{"compound": "Re(0001) surface, no adsorbates or surface termination groups", "system": "reaction TiCl4 → TiCl3* + Cl* (dissociative adsorption), surface cell area 1.05 nm²", "method": "RPBE//r2SCAN+rVV10", "remark": "not checked against measurements", "binding energy before reaction (negative if bound) [eV]": -0.77, "energy of reaction from isolated reactants to product, at the best site identified [eV]": -0.73}
{"compound": "H-covered Ge(110)", "system": "reaction Si2Cl6(g) + H* → SiCl3* + SiHCl3(g) (exchange with a surface group; the two bonds swap partners) at a surface Ge atom, surface cell area 1.36 nm²", "method": "HSE06-D3(BJ)//r2SCAN+rVV10", "remark": "not checked against measurements", "binding energy before reaction (negative if bound) [eV]": -0.52, "E_rxn (separated products vs. separated reactants) [eV]": -0.53, "energy of reaction from isolated reactants to adsorbed products, before any product desorbs [eV]": -0.99, "desorption energy of the gaseous product [eV]": 0.46}
{"compound": "Si(110), with one F on each top Si atom", "system": "etch step (*Si)(*SiF)2SiF + HCl(g) → (*Si)(*SiF)SiClF + *SiHF (HCl breaking the Si-Si chain bond), 1.25 nm² cell", "method": "HSE06-D3(BJ)//r2SCAN+rVV10 with a ωB97M-V cluster correction", "remark": "not checked against measurements", "binding energy of the reactant to the surface (negative if bound) [eV]": -0.20, "reaction energy from separated reactants to product [eV]": 0.11}
{"compound": "hydroxylated α-cristobalite SiO2(101) (4.9 OH/nm², single silanols)", "system": "etch step (*NH)2(*O)SiF + H(g) → (*NH)2SiHF + *O• (H• breaking the Si-O back bond, from the Si side; NH in place of two of the site's O neighbours), 1.63 nm² supercell", "method": "HSE06-D3(BJ)//r2SCAN+rVV10 with a ωB97M-V cluster correction", "remark": "not checked against measurements", "binding energy of the reactant to the surface (negative if bound) [eV]": -0.01, "reaction energy from separated reactants to product [eV]": 2.19}
{"compound": "GaF3(01-12), fivefold site", "system": "ligand transfer F* + GeCl4 → Cl* + GeFCl3, which hands Cl to a top Ga atom (originally bonded to 5 F), surface unit cell of 2.01 nm²", "method": "rev-vdW-DF2//r2SCAN+rVV10", "remark": "not checked against measurements", "initial-state adsorption energy E_ads (negative values indicate binding) [eV]": -0.59, "energy of reaction from the isolated reactants to the adsorbed products, without desorption [eV]": -0.48}
{"compound": "β-Si3N4(0001) with 6.0 NH2 and 6.0 NH per nm²", "system": "reaction B-N-H* + AlMe3 → B-N-AlMe2* + CH4 (next cycle's ligand exchange; following N-H* + BCl3 → N-BCl2* + HCl and then N-BCl2* + NH3 → N-BCl(NH2)* + HCl and then N-BCl(NH2)* + NH3 → N-B(NH2)2* + HCl; the grafted B is bonded to one NH of the surface), 1.50 nm² cell", "method": "HSE06-D3(BJ)//r2SCAN+rVV10", "remark": "not checked against measurements", "initial-state adsorption energy ΔE_ads (negative if energetically favourable) [eV]": -1.47, "energy of reaction ΔE_r (reactants and products both separated) [eV]": -1.94, "E(separated products) − E(separated reactants) at the best site found [eV]": -2.06, "E(adsorbed products before desorption) − E(separated reactants) [eV]": -2.05, "desorption energy of the gas-phase product [eV]": 0.11}
{"compound": "bare AlN(10-10)", "system": "etch step CH2F2(g) → CH2 (on 1 N) + 2 F (each on 1 Al), with the surface's Al-N formed, and Al-N parted (CH2F2 breaking its C-F bond), 0.93 nm² cell", "method": "RPBE//r2SCAN+rVV10", "remark": "not checked against measurements; crowded by its periodic images", "binding energy of the reactant to the surface (negative if bound) [eV]": -0.16, "reaction energy from separated reactants to product [eV]": -4.73}
{"compound": "hydroxylated α-phase Al2O3(0001) at 15.3 bridging OH per nm²", "system": "reaction O-H* + ZrBr4 → O-ZrBr3* + HBr (first ligand exchange), 1.37 nm² surface cell", "method": "HSE06-D3(BJ)//r2SCAN+rVV10", "remark": "not checked against measurements", "initial-state adsorption energy ΔE_ads (negative if energetically favourable) [eV]": -3.19, "energy of reaction ΔE_r (reactants and products both separated) [eV]": -1.69, "E(separated products) − E(separated reactants) at the best site found [eV]": -2.20}